HSE06 ΔSCF on r²SCAN+rVV10 geometries predicts that a C atom (in a molecule with no bond to the surface; bonded to H, 2 C and Ru; one of 8 alike) of intact adsorbed Ru(EtCp)2 on pristine MgO (100) facet (coverage 0.71 per nm²) (remark: its lab check passed, but had no case like this) has a binding energy Eb of the carbon 1s level with respect to the vacuum level of the surface without adsorbates (calibrated to one measured line) of 289.26 eV.
PBEsol ΔSCF on r²SCAN+rVV10 geometries gives a C atom (in C3H9ClSbSeSi; bonded to 3 H and Si; one of 3 alike) of the adsorbed product of the step O-SbCl2* + Se(SiMe3)2 → O-SbCl(Se(SiMe3))* + SiMe3Cl (earlier: SbCl3 binds at O-H and loses Cl as HCl) on (101) face of alpha-cristobalite SiO2 carrying 4.9 hydroxyls per square nanometre as single silanols (coverage 0.61 per nm²) (remark: its lab check passed, but had no case like this; the product may have lower forms; less sure, as electrons probably drifted into a level that the hole pulls down) a binding energy Eb of the carbon 1s level with respect to the vacuum level of the surface without adsorbates (calibrated to one measured line) of 289.53 eV.
HSE06 ΔSCF on r²SCAN+rVV10 geometries gives a C atom (in a molecule with no bond to the surface; bonded to H, C and 2 Co) of intact adsorbed dicobalt hexacarbonyl tert-butylacetylene on Si3N4(0001) (β phase, NH2: 6.0 nm⁻², NH: 6.0 nm⁻²) (coverage 0.67 per nm²) (remark: its lab check passed, but had no case like this; less sure, as electrons probably drifted into a level that the hole pulls down) a binding energy Eb of the carbon 1s level with respect to the vacuum level of the surface without adsorbates (calibrated to one measured line) of 289.01 eV.
RPBE ΔSCF on r²SCAN+rVV10 geometries gives a C atom (bonded to 2 H and C, and to 2 Co of the surface) of intact adsorbed AlEt3 on bare Co(0001) (coverage 1.19 per nm²) (remark: its lab check passed, but had no case like this; partly dissociated, with a bond stretched by over 18%; at best metastable, as a reacted form is lower) a BE(C 1s) relative to the Fermi edge with single-line experimental calibration of 284.19 eV.
PBEsol ΔSCF on r²SCAN+rVV10 geometries predicts that a C atom (in C4H10Ga; bonded to 3 H and C; C-C 1.54 Å) of the adsorbed product of the step O-H* + GaEt3 → O-GaEt2* + C2H6 on hydroxylated β-Ga2O3(010), with 5.8 terminal OH and 5.8 bridging OH per nm² (coverage 0.73 per nm²) (remark: its lab check passed, but had no case like this; the product may have lower forms) has a binding energy Eb of the carbon 1s level with respect to the vacuum level of the surface without adsorbates (calibrated to one measured line) of 289.48 eV.
PBEsol ΔSCF on r²SCAN+rVV10 geometries predicts that a C atom (in a molecule with no bond to the surface; bonded to H, 2 C and Hf; one of 10 alike) of intact adsorbed HfCp2Me2 on amorphous Al2O3 bearing 7.2 OH groups per square nanometer (coverage 0.90 per nm²) (remark: its lab check passed, but had no case like this; one small patch, and a learned potential made the glass; the surface is metastable, as it has a lower form) has a binding energy Eb of the carbon 1s level with respect to the vacuum level of the surface without adsorbates (calibrated to one measured line) of 289.31 eV.
r²SCAN ΔSCF on r²SCAN+rVV10 geometries predicts that a C atom (in C8H21HfO4; bonded to 2 H, O and C; C-O 1.45 Å, C-C 1.51 Å) of reacted Hf(OEt)4 (turned into C8H21HfO4 (with H from the slab, on Ru)) on Ru(0001)-(1×1)-H with H in all fcc hollows (coverage 0.63 per nm²) (remark: its lab check passed, but had no case like this; other products may be lower) has a BE(C 1s) relative to the Fermi edge with single-line experimental calibration of 286.50 eV.
HSE06 ΔSCF on r²SCAN+rVV10 geometries gives a C atom (bonded to 2 O and C) of intact adsorbed EtCOOH on bare anatase TiO2(101) (coverage 0.86 per nm²) (remark: less sure, as electrons probably drifted into a level that the hole pulls down) a binding energy Eb of the carbon 1s level with respect to the vacuum level of the surface without adsorbates (calibrated to one measured line) of 295.10 eV.